First-principles data

Ca3Cu4Ge4 [Immm]
functional: r2SCAN meta-GGA
closest Ge–Ge contact distance: 2.49 Å
closest Cu–Cu contact distance: 2.51 Å
nearest-neighbour bond length d(Cu–Ge): 2.51 Å
nearest-neighbour bond length d(Ca–Ge): 2.98 Å

AcCs3O8Sb2 [P-3m1]
functional: r2SCAN meta-GGA
nearest-neighbour bond length d(Sb–O): 1.85 Å
nearest-neighbour bond length d(Ac–O): 2.48 Å
nearest-neighbour bond length d(Cs–O): 2.77 Å

Ce2Rb3Te6Y [C2/m]
functional: r²SCAN+rVV10
nearest-neighbour bond length d(Y–Te): 3.12 Å
nearest-neighbour bond length d(Ce–Te): 3.21 Å
nearest-neighbour bond length d(Rb–Te): 3.61 Å

IrLa4Pt [C2/c]
functional: r2SCAN meta-GGA
nearest-neighbour bond length d(La–Ir): 2.75 Å
nearest-neighbour bond length d(La–Pt): 2.86 Å

Hf3Ni2Pd2As4 [Pm]
functional: r2SCAN meta-GGA
nearest-neighbour bond length d(Ni–As): 2.37 Å
nearest-neighbour bond length d(Pd–As): 2.48 Å
nearest-neighbour bond length d(Hf–As): 2.58 Å

ThCr2Si2-type Ir2Si2Y
functional: r2SCAN meta-GGA
nearest-neighbour bond length d(Ir–Si): 2.39 Å
nearest-neighbour bond length d(Y–Si): 3.12 Å

CuLaYZn [P4mm]
functional: r2SCAN meta-GGA
nearest-neighbour bond length d(Y–Cu): 2.95 Å
nearest-neighbour bond length d(Y–Zn): 3.05 Å
nearest-neighbour bond length d(La–Cu): 3.24 Å

Ga6Ni3Y2 [P-62m]
functional: r2SCAN meta-GGA
nearest-neighbour bond length d(Ni–Ga): 2.34 Å
nearest-neighbour bond length d(Y–Ga): 3.06 Å

Cr2K2Se6Ti [C2/m]
functional: r²SCAN+rVV10
nearest-neighbour bond length d(Cr–Se): 2.54 Å
nearest-neighbour bond length d(Ti–Se): 2.56 Å
nearest-neighbour bond length d(K–Se): 3.23 Å

Au15Ba2In2 [R-3m]
functional: r2SCAN meta-GGA
closest Au–Au contact distance: 2.83 Å
closest In–In contact distance: 2.85 Å
nearest-neighbour bond length d(Ba–Au): 3.40 Å

CaCu2In5 [Immm]
functional: r2SCAN meta-GGA
nearest-neighbour bond length d(Cu–In): 2.59 Å
nearest-neighbour bond length d(Ca–Cu): 3.43 Å

MnS3ScTl [Cmcm]
functional: r2SCAN meta-GGA
nearest-neighbour bond length d(Mn–S): 2.33 Å
nearest-neighbour bond length d(Sc–S): 2.61 Å
nearest-neighbour bond length d(Tl–S): 3.22 Å

CoInTe3Ti [P21/m]
functional: r²SCAN+rVV10
nearest-neighbour bond length d(Co–Te): 2.57 Å
nearest-neighbour bond length d(Ti–Te): 2.69 Å
nearest-neighbour bond length d(In–Te): 3.16 Å

Ga3La2Pt4Si [P-4m2]
functional: r2SCAN meta-GGA
nearest-neighbour bond length d(Pt–Ga): 2.50 Å
nearest-neighbour bond length d(Pt–Si): 2.50 Å
nearest-neighbour bond length d(La–Ga): 3.29 Å

Ac4O19Re6 [I23]
functional: r2SCAN meta-GGA
nearest-neighbour bond length d(Re–O): 1.99 Å
nearest-neighbour bond length d(Ac–O): 2.58 Å

C10H10BrClN2OS [P-1]
functional: r²SCAN+rVV10
nearest-neighbour bond length d(C–Cl): 1.81 Å
nearest-neighbour bond length d(C–Br): 1.90 Å

Pt3Sc2Zn2 [C2/m]
functional: r2SCAN meta-GGA
nearest-neighbour bond length d(Pt–Zn): 2.54 Å
nearest-neighbour bond length d(Sc–Pt): 2.71 Å

Tl3YSc2Te6 [C2/m]
functional: r²SCAN+rVV10
nearest-neighbour bond length d(Sc–Te): 2.95 Å
nearest-neighbour bond length d(Y–Te): 3.06 Å
nearest-neighbour bond length d(Tl–Te): 3.37 Å

Al3Ba4Si [Pmm2]
functional: r2SCAN meta-GGA
nearest-neighbour bond length d(Al–Si): 2.67 Å
closest Al–Al contact distance: 2.68 Å
nearest-neighbour bond length d(Ba–Al): 3.49 Å

Hf3Mn8V [Cm]
functional: r2SCAN meta-GGA
closest Mn–Mn contact distance: 2.46 Å
nearest-neighbour bond length d(V–Mn): 2.85 Å
nearest-neighbour bond length d(Hf–Mn): 2.86 Å

CuLa2Rh3Sn4 [P-4m2]
functional: r2SCAN meta-GGA
nearest-neighbour bond length d(Rh–Sn): 2.58 Å
nearest-neighbour bond length d(Cu–Sn): 2.64 Å
nearest-neighbour bond length d(La–Rh): 3.41 Å

CGe2La6 [P21/c]
functional: r2SCAN meta-GGA
nearest-neighbour bond length d(La–C): 2.60 Å
nearest-neighbour bond length d(La–Ge): 3.10 Å

Mg3ScZr3 [P63/m]
functional: r2SCAN meta-GGA
nearest-neighbour bond length d(Mg–Zr): 3.12 Å
nearest-neighbour bond length d(Sc–Zr): 3.12 Å

F6KNiTl [P-31c]
functional: r²SCAN+U
nearest-neighbour bond length d(Ni–F): 2.01 Å
nearest-neighbour bond length d(Tl–F): 2.18 Å
nearest-neighbour bond length d(K–F): 2.66 Å